First-principles data

Task: estimate the DD-r2SCAN result for an aluminum-for-boron substitution (Al<sub>B</sub>) in hexagonal BN (net spin 1 μB at charge -1 and 0 μB at charge -2) (remark: one charge is never the lowest (negative U); such values missed their lab check).
Answer: relaxation energy in charge state -1, from the equilibrium geometry of charge state -2 1.17 eV, Huang-Rhys parameter for charge state -1, from the relaxed geometry of charge state -2 25, effective phonon frequency ħΩ for charge state -1 in the -1/-2 configuration coordinate diagram 44 meV, relaxation energy in charge state -2, from the equilibrium geometry of charge state -1 1.10 eV, Huang-Rhys parameter for charge state -2, from the relaxed geometry of charge state -1 20 and effective phonon frequency ħΩ for charge state -2 in the -1/-2 configuration coordinate diagram 49 meV

Task: estimate the HISS result for an arsenic vacancy defect paired with a carbon-for-arsenic substitution (Vac<sub>As</sub>–C<sub>As</sub>) in zinc-blende GaAs (net spin 0 μB at charge 0 and 1 μB at charge -1, in a metastable form at charge 0) (remark: one charge is never the lowest (negative U); such values missed their lab check).
Answer: relaxation energy in charge state 0, from the equilibrium geometry of charge state -1 0.43 eV, Huang-Rhys parameter for charge state 0, from the relaxed geometry of charge state -1 33, effective phonon frequency ħΩ for charge state 0 in the 0/-1 configuration coordinate diagram 13 meV, relaxation energy in charge state -1, from the equilibrium geometry of charge state 0 0.47 eV, Huang-Rhys parameter for charge state -1, from the relaxed geometry of charge state 0 34 and effective phonon frequency ħΩ for charge state -1 in the 0/-1 configuration coordinate diagram 14 meV

Q: What does HISS give for a hydrogen interstitial defect paired with a tin-for-gallium substitution (H<sub>i</sub>–Sn<sub>Ga</sub>) in hexagonal GaN (net spin 1 μB at charge +1 and 0 μB at charge 0, in a metastable form at charge +1) (remark: one charge is never the lowest (negative U); such values missed their lab check)?
A: The relaxation energy in charge state +1, from the equilibrium geometry of charge state 0 is 0.93 eV, the Huang-Rhys parameter for charge state +1, from the relaxed geometry of charge state 0 is 21, the effective phonon frequency ħΩ for charge state +1 in the +1/0 configuration coordinate diagram is 39 meV, the relaxation energy in charge state 0, from the equilibrium geometry of charge state +1 is 1.29 eV, the Huang-Rhys parameter for charge state 0, from the relaxed geometry of charge state +1 is 24 and the effective phonon frequency ħΩ for charge state 0 in the +1/0 configuration coordinate diagram is 51 meV.

Q: What does HSE06 hybrid DFT give for W on Hf's site next to interstitial H in monoclinic HfO2 [P21/c] (net spin 1 μB at charge 0 and 2 μB at charge -1) (remark: such values missed their lab check)?
A: The relaxation energy in charge state 0, from the equilibrium geometry of charge state -1 is 1.38 eV, the Huang-Rhys parameter for charge state 0, from the relaxed geometry of charge state -1 is 36, the effective phonon frequency ħΩ for charge state 0 in the 0/-1 configuration coordinate diagram is 33 meV, the relaxation energy in charge state -1, from the equilibrium geometry of charge state 0 is 1.23 eV, the Huang-Rhys parameter for charge state -1, from the relaxed geometry of charge state 0 is 39 and the effective phonon frequency ħΩ for charge state -1 in the 0/-1 configuration coordinate diagram is 26 meV.